Calculated properties

With r2SCAN with semicore states, we obtain for an O atom (bonded to 4 Zn at 1.96 to 2.10 Å) in amorphous Ga-Zn oxide (Ga:Zn = 1:5) (defect-free, quenched sample 2) (remark: such values missed their lab check; a learned potential made the glass) a ¹⁷O NMR quadrupolar coupling parameter C_Q of 5.16 MHz. Calculations on Cu dissolved in cubic N1 Zr1 in Fm-3m (rich limits set by the pure elements or spontaneous vacancies, ignoring other compounds) with RPBE on r2SCAN geometries (remark: not checked against measurements) yield a Q_int (equilibrium, Zr-rich, from the most stable site) of 5.40 eV and a Q_int (equilibrium, N-rich, from the most stable site) of 6.41 eV. Calculations on an ordered monolayer of the thiol C10H5F17S (R-SH → RS* + H*, R = 1H,1H,2H,2H-perfluorodecyl, H* on a surface anion) on bare α-Al2O3(0001) with rev-vdW-DF2 (remark: this kind of calculation missed its lab check; at one density or more, a surface atom has sunk, which raises the work function, and another form may be as low) yield a packing density with the lowest energy per molecule among 2.04, 2.56 and 3.41 of 2.04 molecules/nm². Calculations on Sc-Nb co-doped m-ZrO2 (P21/c), 12.5 cat% Sc and 12.5 cat% Nb (stress-free, one quasi-random Zr24Sc4Nb4O64 cell) with r2SCAN meta-GGA (remark: not checked against measurements) yield an energy difference from the polar Pca2_1 phase, E − E(Pca2_1) of -50.1 meV per formula unit.